compound; functional; remark; result
Bi/InGaAs2 (110) Schottky contact; r2SCAN with HSE06 band edges; "this method failed a lab check: a barrier's change between two contacts on one III–V crystal; this method failed a lab check: a barrier's change between two nitrides or other such compounds on Si or Ge"; "electron injection barrier 0.0184 eV; hole injection barrier 0.501 eV"
Zr3Al3C5 (0001) on top of MgSiAs2 (100); r2SCAN+rVV10 with HSE06 band edges; this method failed a lab check: a barrier's change between two metals on one substrate; "electron injection barrier 0.460 eV; hole injection barrier 1.30 eV"
Rh (111)–Ta2O5 (100) (B-type pentoxide type) interface; r2SCAN+rVV10 with HSE06 band edges; -; electron injection barrier 1.15 eV
YAg (110) on top of hexagonal GaN (11-20); r2SCAN+rVV10 with HSE06 band edges; this method failed a lab check: a barrier's change between two metals on one substrate; "electron injection barrier 1.12 eV; hole injection barrier 2.08 eV"
Mo2C (010) on top of rhombohedral Al2O3 (01-12); r2SCAN+rVV10 with HSE06 band edges; this method failed a lab check: a barrier's change between two metals on one substrate; "electron injection barrier 3.95 eV; hole injection barrier 4.24 eV"
ScS (100) on top of Ba3SiO5 (001); r2SCAN+rVV10 with HSE06 band edges; this method failed a lab check: a barrier's change between two metals on one substrate; "electron injection barrier 1.60 eV; hole injection barrier 3.34 eV"
P63/mmc Zr(0001) on F-43m ZnSe(110); r2SCAN+rVV10 with HSE06 band edges; this method failed a lab check: a barrier's change between two metals on one substrate; "electron injection barrier 0.212 eV; hole injection barrier 2.13 eV"
NbGa3 (001) on top of PtO2 (100); r2SCAN+rVV10 with HSE06 band edges; this method failed a lab check: a barrier's change between two metals on one substrate; "electron injection barrier 0.982 eV; hole injection barrier 1.13 eV"
Fm-3m Au(111) on I41/a CaWO4(112); r2SCAN+rVV10 with HSE06 band edges; this method failed a lab check: a barrier's change between two metals on one substrate; "electron injection barrier 2.05 eV; hole injection barrier 3.53 eV"
TaN (10-10) [P-6m2] on top of Y2SiO5 (10-1); r2SCAN+rVV10 with HSE06 band edges; this method failed a lab check: a barrier's change between two metals on one substrate; "electron injection barrier 3.32 eV; hole injection barrier 3.24 eV"
CoSi2 (111) on top of hexagonal GaN (0001)A; r2SCAN+rVV10 with HSE06 band edges; this method failed a lab check: a barrier's change between two metals on one substrate; "electron injection barrier 0.938 eV; hole injection barrier 2.26 eV"
Fm-3m Ag(111) on I-42d CuInTe2(110); r2SCAN+rVV10 with HSE06 band edges; this method failed a lab check: a barrier's change between two metals on one substrate; "electron injection barrier 0.312 eV; hole injection barrier 0.519 eV"
P42/mnm TaO2(110) on P-3m1 Cs2PtC2(10-10); r2SCAN+rVV10 with HSE06 band edges; this method failed a lab check: a barrier's change between two metals on one substrate; "electron injection barrier 1.39 eV; hole injection barrier 0.124 eV"
TiSi2 (111) [Fddd] on top of BaMg2As2 (0001); r2SCAN+rVV10 with HSE06 band edges; this method failed a lab check: a barrier's change between two metals on one substrate; "electron injection barrier 0.497 eV; hole injection barrier 1.08 eV"
Cmcm Hf3AlN(001) on P63/mmc InGaO3(0001); r2SCAN+rVV10 with HSE06 band edges; this method failed a lab check: a barrier's change between two metals on one substrate; "electron injection barrier -0.587 eV; hole injection barrier 3.88 eV"
Mg (0001) on top of Mg2GeO4 (110); r2SCAN+rVV10 with HSE06 band edges; this method failed a lab check: a barrier's change between two metals on one substrate; "electron injection barrier 0.773 eV; hole injection barrier 4.48 eV"
NiSi2/SiGe (100) Schottky contact; r2SCAN with HSE06 band edges; -; "electron injection barrier 0.791 eV; hole injection barrier 0.244 eV"
Cd (0001) on top of SrCaGe (100); r2SCAN+rVV10 with HSE06 band edges; this method failed a lab check: a barrier's change between two metals on one substrate; "electron injection barrier 0.331 eV; hole injection barrier 0.525 eV"
β-W (100) on top of SrO2 (001); r2SCAN+rVV10 with HSE06 band edges; this method failed a lab check: a barrier's change between two metals on one substrate; "electron injection barrier 1.78 eV; hole injection barrier 2.93 eV"
Yb on InGaAs2(110); r2SCAN with HSE06 band edges; "this method failed a lab check: a barrier's change between two contacts on one III–V crystal; this method failed a lab check: a barrier's change between two nitrides or other such compounds on Si or Ge"; "electron injection barrier 0.0317 eV; hole injection barrier 0.487 eV"
HfGe2/AlGaAs2 (001) Schottky contact; r2SCAN with HSE06 band edges; "this method failed a lab check: a barrier's change between two contacts on one III–V crystal; this method failed a lab check: a barrier's change between two nitrides or other such compounds on Si or Ge"; "electron injection barrier 0.994 eV; hole injection barrier 0.745 eV"
WN (10-10) on top of CaCN2 (01-12); r2SCAN+rVV10 with HSE06 band edges; this method failed a lab check: a barrier's change between two metals on one substrate; "electron injection barrier 3.21 eV; hole injection barrier 1.64 eV"
monolayer WSi2N4 on TiTe2; r2SCAN+rVV10 with HSE06 band edges; this method failed a lab check: a barrier's change between two contacts, against spectra; "electron injection barrier 2.00 eV; hole injection barrier 0.698 eV"
AcH2 (111) on top of HfSe2 (0001); r2SCAN+rVV10 with HSE06 band edges; this method failed a lab check: a barrier's change between two metals on one substrate; "electron injection barrier 0.142 eV; hole injection barrier 0.857 eV"